{"compound": "Ag on Zr's site in amorphous Ni50Zr50", "system": "mean over sites", "method": "r²SCAN", "remark": "a learned potential made the glass", "Bader partial charge of silver [e]": -0.69, "volume assigned to silver by Bader partitioning of the charge density [Å^3]": 19.9, "magnetic moment on Ag [Bohr magnetons]": 0, "shortest interatomic distance from Ag [Å]": 2.63}
{"compound": "Ni2Si", "space_group": "Pnma", "system": "Ag on Si's site", "method": "r²SCAN", "partial charge on silver from Bader analysis [e]": -0.15, "magnetic moment on the Ag atom [Bohr magnetons]": 0, "Ω_rel [Å^3]": 7.0, "minimum Ag-Ni distance [Å]": 2.46, "minimum Ag-Si distance [Å]": 3.00}